compound, space group, system, method, remark, result
Mo_Rh in Rh(111) (site depth 2.2 Å), -, -, BEEF-vdW on rescaled rev-vdW-DF2 geometries, the same calculation in rev-vdW-DF2 missed its lab check on pure metals, "substitution energy (Mo taken from solid Mo, Rh returned to solid Rh) -1.39 eV; segregation energy (from the like site 4.3 Å deep, negative if this site is favored) -0.42 eV"
amorphous Al2O3 with 7.2 OH per nm², -, "MoO2Cl2 adsorbed on a full inhibitor layer of ethanethiol (bound by EtSH + OH* → C2H5S* + H2O; 4.5 per nm²), 1.11 nm² cell", r2SCAN+rVV10, not checked against measurements; one patch of a glass that a learned potential made; the slab has a lower form, molecular adsorption energy (negative if bound) -1.00 eV
InGaZnO4 in a low-density amorphous state at 4.75 g/cm³, -, "O atom (bonded to 2 Ga and 1 Zn at 1.81 to 2.04 Å), defect-free, quenched sample 4", r2SCAN meta-GGA, "such values missed their lab check; a learned potential made the glass; the sign means little, as η is near 1", quadrupole coupling C_Q of ¹⁷O -3.31 MHz; field-gradient asymmetry η 0.98
TaNiB, No. 63, "r2SCAN structure, axes c < a < b", r2SCAN + Boltzmann transport with a constant relaxation time, this method missed its lab check on Hall coefficients for a constant mean free path; a component's sign depends on the scattering that is assumed; so anisotropic that a polycrystal's value can lie far from the mean, ordinary weak-field Hall coefficient at 295 K (negative if electron-like) (field along a) 3.32 ×10⁻¹⁰ m³/C; ordinary weak-field Hall coefficient at 295 K (negative if electron-like) (field along b) -0.321 ×10⁻¹⁰ m³/C; ordinary weak-field Hall coefficient at 295 K (negative if electron-like) (field along c) 0.276 ×10⁻¹⁰ m³/C; ordinary weak-field Hall coefficient at 295 K (negative if electron-like) (averaged over directions) 1.09 ×10⁻¹⁰ m³/C
aqueous cleavage of the Si-Cl bond of Si(OSiH3)(OH)2-Cl (a cluster model of SiO2 with leftover Cl) by F⁻, -, "3 further explicit waters, etchant at 1 mol/L, associative path", ωB97M-V/SMD//B3LYP-D4, this method missed its lab check, gas-phase electronic part of the Gibbs energy barrier at 25 °C -123.1 kJ/mol; continuum solvation part of the Gibbs energy barrier at 25 °C 72.0 kJ/mol; zero-point part of the Gibbs energy barrier at 25 °C 13.7 kJ/mol; thermal enthalpy part of the Gibbs energy barrier at 25 °C -5.2 kJ/mol; entropic (-TΔS) part of the Gibbs energy barrier at 25 °C 66.1 kJ/mol
α-quartz SiO2, P3221, "F on O's site next to a vacancy of O, charge -1", r2SCAN meta-GGA, such values missed their lab check, "initial-state O 1s binding-energy shift from the perfect crystal (one atom 3.3 Å from the defect's centre) -0.59 eV; initial-state O 1s binding-energy shift from the perfect crystal (one atom 4.0 Å from the defect's centre) -0.63 eV; initial-state O 1s binding-energy shift from the perfect crystal (one atom 4.3 Å from the defect's centre) -0.69 eV; initial-state O 1s binding-energy shift from the perfect crystal (one atom 4.4 Å from the defect's centre, the lower in value of 2 sorts there) -0.81 eV; initial-state O 1s binding-energy shift from the perfect crystal (one atom 4.4 Å from the defect's centre, the higher in value of 2 sorts there) -0.65 eV; initial-state O 1s binding-energy shift from the perfect crystal (one atom 5.2 Å from the defect's centre) -0.62 eV"
amorphous Si3N4 with 4.3 NH2 and 4.3 NH per nm², -, "reaction [C5H7O2]* + Mo(cht)(CO)3 → [C5H7O2]Mo(cht)(CO)2* + CO (Mo(cht)(CO)3 = tricarbonyl(cycloheptatriene)molybdenum) at a full inhibitor layer of acetylacetone (enol) (bound by Hacac + NH2* → C5H7O2* + NH3; 3.4 per nm²), 1.16 nm² cell", r2SCAN+rVV10, not checked against measurements; an unconfirmed saddle; its edge-sharing tetrahedra may be unusually reactive; one patch of a glass that a learned potential made; the slab has a lower form, transition-state energy (relative to the separated reactants) 0.74 eV; activation barrier (from the adsorbed state) 1.40 eV
aluminum nitride (AlN), -, "C dopant on a N site complexed with a N-site vacancy, charge +1, spin 1/2, about Cs symmetry, nucleus: Al with 3 N at 1.84 to 1.90 Å, 3.42 Å from the atom with the most spin", PBEsol on HSE06 geometries, the isotropic part lacks core polarization, isotropic ²⁷Al hyperfine coupling a 53.9 MHz; axial ²⁷Al hyperfine coupling b (A∥ = a + 2b) 7.58 MHz
HF attack on a Sn(OH)3-OSn(OH)3 cluster representing SnO2 with Sn–O bond rupture in aqueous medium, -, "4 further explicit waters, etchant at 1 mol/L, a path on which the metal first binds the new group", ωB97M-V/SMD//B3LYP-D4, "this method missed its lab check; includes the metal's uptake of water; the metal may hold too few waters; forms with a further bridge, which can be much lower, were left out", electronic energy of the reactant complex relative to the separated reactants -187.7 kJ/mol; electronic energy of the first transition state relative to the separated reactants (Sn-F forms and H transfer) -147.1 kJ/mol; electronic energy of the intermediate relative to the separated reactants (with the bond whole and a new group other than water on the metal) -218.1 kJ/mol; electronic energy of the second transition state relative to the separated reactants (Sn-O breaks) -167.5 kJ/mol; electronic energy of the product complex relative to the separated reactants -171.3 kJ/mol
polar Pca2₁ phase of Hf0.5Zr0.5O2 with 6.25 cat.% Sc and compensating vacancies on 1.56% of O sites, -, "clamped to the polar phase's (111) plane at -1% biaxial strain, in its own lowest orientation, one quasi-random Hf15Zr15Sc2O63 cell", r2SCAN+rVV10, not checked against measurements, energy relative to the polar Pca21 film -0.6 meV per formula unit
titanium nitride (TiN), No. 225, "unsupported nanowire of diameter 0.48 nm with its axis along [111], made, 14 atoms per repeat, as Ti7N7", PBEsol on rescaled r2SCAN geometries, another spin state competes, largest atomic magnetic moment 0.15 μB; lowest atomic magnetic moment (negative if opposed to the largest) -0.11 μB; net sum of the atomic magnetic moments (per 14-atom cell) 0.22 μB
silicon (Si), -, "interstitial Y, charge 0, spin 3/2, about Td symmetry, nucleus: Y with 10 Si at 2.56 to 2.84 Å, part of the defect and with the most spin", PBEsol on HSE06 geometries, "hardly checked against measurements for such a metal; the ground state is unsure; probably depends on the cell's size; the orbital term is left out, and may be large; the isotropic part lacks core polarization", isotropic ⁸⁹Y hyperfine coupling a 0.30 MHz; axial ⁸⁹Y hyperfine coupling b (A∥ = a + 2b) 0.00 MHz